Computed values

| compound | space group | theory | largest lasting magnetic moment of any d shell in the paramagnetic regime [μ_B] | max. instantaneous d moment [μ_B] |
|---|---|---|---|---|
| LiFePb₂O₆ | R3, no. 146 | PBEsol+DMFT | 4.666 | 4.698 |